Cs3Tb2DyS6 (space group C2/m), Tb on Dy's site / hybrid DFT (HSE06) (remark: 4f levels left out) / (2+/0) level relative to the valence band maximum: 0.02 eV / (2+/0) level's depth below the conduction band minimum: 2.98 eV
Gd2S3-type yttrium oxide (space group Pnma), Cl dopant on an O site, on the 4c site with fractional coordinates (0.03, 0.25, 0.39) / r2SCAN with HSE06 band edges / (+/0) level relative to the valence band maximum: 4.26 eV / donor ionization energy (+/0): 0.02 eV
AgCaSbTe3 (space group P21/m), Li dopant on a Ca site / DD-RSH-CAM / acceptor ionization energy (0/−): 0.00 eV / (0/−) level's depth below the conduction band minimum: 1.23 eV
ZnAlAsS (space group R3m), S vacancy / hybrid DFT (HSE06) (remark: further charges may be stable) / (2+/0) level relative to the valence band maximum: 0.80 eV / (2+/0) level's depth below the conduction band minimum: 1.47 eV / (0/2−) level relative to the valence band maximum: 1.93 eV / (0/2−) level's depth below the conduction band minimum: 0.34 eV
DyPSSe3 (space group P-1), N dopant on a S site / r2SCAN+rVV10 with HSE06 band edges (remark: 4f levels left out) / acceptor ionization energy (0/−): 0.88 eV / (0/−) level's depth below the conduction band minimum: 1.25 eV
3C-SiC (space group F-43m), vacancy of C next to a vacancy of C / hybrid DFT (HSE06) / (4+/3+) level relative to the valence band maximum: 0.46 eV / (4+/3+) level's depth below the conduction band minimum: 1.77 eV / (3+/2+) level relative to the valence band maximum: 0.52 eV / (3+/2+) level's depth below the conduction band minimum: 1.70 eV / (2+/+) level relative to the valence band maximum: 1.41 eV / (2+/+) level's depth below the conduction band minimum: 0.81 eV
1T-zirconium disulfide, Nb dopant on a Zr site / r2SCAN+rVV10 with HSE06 band edges / (+/0) level relative to the valence band maximum: 1.01 eV / donor ionization energy (+/0): 0.67 eV
δ-gallium selenide, Br dopant on a Se site, Wyckoff position 2a (0, 0, 0.36) / r2SCAN+rVV10 with HSE06 band edges / (+/0) level relative to the valence band maximum: 1.19 eV / donor ionization energy (+/0): 0.67 eV / acceptor ionization energy (0/−): 1.25 eV / (0/−) level's depth below the conduction band minimum: 0.61 eV